Computed values

At the vdW-DF2 level, Tl5Cl3Br2 [C2/m] (remark: doubtful: it includes the strain energy of another functional's geometry) shows an energy of formation of -1.22 eV/atom. According to DFT (PBEsol), Rh5Si2Ge [Pbam] has an energy of formation of -0.69 eV/atom. According to PET-MAD-S 1.6 (machine-learned potential), BaMgPF [P4/nmm] has an energy of formation of -2.33 eV/atom. At the SevenNet-l3i5 (machine-learned potential) level, Mg4HfZrFe2Rh8 [I4/mmm] shows an energy of formation of -0.58 eV/atom.